DFT results

Compound & Space group & System & Theory & Remark & Result & experimental value \\
\hline
cubic CrNi & Pm$\bar{3}$m & - & r²SCAN & - & calculated bandgap energy 0.0 eV & - \\
B2 MnPd & Pm-3m & -1% biaxial strain in the (111) plane & r²SCAN & not the ground state & D(E) averaged from about 0.2 eV below to about 0.2 eV above E$_F$ 0.505 states/eV per atom; spin polarization ratio near the Fermi energy -46.21 %; maximum site-projected spin moment 4.132 Bohr magnetons; E$_{strained}$ − E$_{unstrained}$ 2.499 meV per atom; ⟨σ$_∥$⟩ (tension positive) -2.782 GPa & unstrained MnPd (P4/mmm): ordered moment 4.4 μB (for Mn, neutron diffraction) \\
tetragonal CaSnS$_2$ & P4/nmm & initial space group P21/m & RPA@r2SCAN & doubtful: it includes the strain energy of another functional's geometry & formation energy from the elements -1.5 eV per atom & - \\
SrReF6 & R-3 & - & vdW-DF & doubtful: it includes the strain energy of another functional's geometry & formation energy from the elements -3.0 eV per atom & - \\